Computed values

Ru(acac)3 adsorbed on Ru(0001) precovered with 3.8 NH per nm², 1.59 nm² cell, acac: acetylacetonate; rev-vdW-DF2; minimum Ru-Ru bond length between adsorbate and surface 3.12 Å; shortest C-Ru distance (adsorbate C, surface Ru) 2.14 Å; shortest O-Ru distance (adsorbate O, surface Ru) 2.08 Å; longest C–C bond in the adsorbed species 1.52 Å; largest Ru-O bond length inside the adsorbate 2.10 Å; largest C-O bond length inside the adsorbate 1.45 Å